First-principles data

gas-phase CH4 activation by Pt(CH3)2 through oxidative addition to yield PtH(CH3)3 was studied in ωB97X-D3(BJ) (remark: a species has a lower, rearranged form), where its C-H distance (broken bond, in the product) equals 3.75 Å, its C-H Mayer bond order (broken bond, in the product) equals 0.15, its Pt-C distance (new bond in the product) equals 2.11 Å, its Pt-C Mayer bond order (new bond in the product) equals 0.76, its Pt-H distance (new bond in the product) equals 1.64 Å and its Pt-H Mayer bond order (new bond in the product) equals 0.82.

Within RPBE//rev-vdW-DF2, Al-terminated Al3Ti(110) with an adlayer of NH3 (1.4 nm² surface supercell) (remark: not checked against measurements; at best metastable in rev-vdW-DF2) is found to have a mean adsorption energy per adsorbate (negative if bound) (5.7 per nm²) of -0.12 eV.

W on In's site next to interstitial F in InGaZnO4 in P2/m (with its cations ordered, in its lowest form at each charge) was studied in DD-r2SCAN (remark: not checked against measurements), where its transition level above valence band (+2/+1) equals 2.73 eV, its pressure coefficient of the transition level's height above the valence band (+2/+1) equals -20 meV/GPa and its pressure coefficient of the transition level's depth below the conduction band (+2/+1) equals 43 meV/GPa.

Within ωB97M-V//r2SCAN+rVV10, the ligand transfer F* + SiBr4 → Br* + SiFBr3, which hands Br to a top Zn atom (originally bonded to 4 F and 1 O) on fluorinated wurtzite ZnO(10-10), with 11.9 F per nm² (1.34 nm² cell) (remark: not checked against measurements; the surface is metastable, as it has a lower form) is found to have an adsorption energy before reaction (negative if bound) of -0.60 eV, a reaction energy (from the separated reactants to the separated products) of -1.24 eV, a reaction energy (from the separated reactants to the adsorbed products, before desorption) of -1.79 eV and a desorption energy of the gaseous product of 0.55 eV.